First-principles data

Calculations on an O atom (bonded to 1 In, 1 Ga and 2 Zn; 3.10 Å from the defect) at interstitial H (charge -1; as H on metal; nearest metals Zn at 1.7 Å, In at 2.0 Å, Zn at 2.1 Å, Ga at 2.7 Å and Ga at 3.4 Å) in amorphous InGaZnO<sub>4</sub> cooled from the melt at 270 K/ps with r2SCAN (remark: not checked against measurements; a learned potential made the glass; usually not the lowest form at this charge; without the cell's charged background, about 0.2 eV higher per unit of positive charge; with the core hole its sign may differ) yield an O 1s BE shift (initial state only) vs. mean O BE of the defect-free film of 0.65 eV and an O 1s binding energy shift in the initial-state approximation, relative to the same atom without the defect of 0.07 eV.